DFT results

With r2SCAN, we obtain for UZr3C4 (P2/c) a shear elastic modulus of 144 GPa and a Young's modulus E of 356 GPa.
Calculations on SrCuZnGaS4 (P3_1) with r2SCAN yield a shear elastic modulus of 30 GPa and a Young's modulus E of 78 GPa.
Calculations on Ni6Pd5Ge6 (Amm2) with r2SCAN yield a shear elastic modulus of 51 GPa and a Young's modulus E of 139 GPa.
With r2SCAN, we obtain for NaSc2Ti4Nb4N11 (P-3m1) a shear elastic modulus of 163 GPa and a Young's modulus E of 400 GPa.